DFT results

We ran r²SCAN+rVV10 and r²SCAN on monoclinic B₂S₂O₉ in C2 (remark: signs depend on the cell's orientation) and found that its piezoelectric constant e14 is 0.10 C/m², its piezoelectric constant e16 is -0.10 C/m², its piezoelectric constant e21 is -0.11 C/m², its piezoelectric constant e22 is -0.18 C/m², its piezoelectric constant e23 is -0.07 C/m² and its piezoelectric constant e25 is 0.00 C/m². We ran r²SCAN on cubic Co₃ScC in Pm3̄m and found that its average on-site IFC (Sc) is 132 N/m, its average on-site IFC (Co) is 161 N/m and its average on-site IFC (C) is 263 N/m.